Simulation summary

We ran PBEsol on a Ca-on-K substitution (Ca_K) in ZrK2O3 (Pnma) (site fraction 1/8) and found that its substitution energy is -0.29 eV. When a Pb-on-Ga substitution (Pb_Ga) (site 1 of 3) in GaBN2 (P3m1) (site fraction 1/12) is calculated with r2SCAN, the substitution energy is 6.55 eV.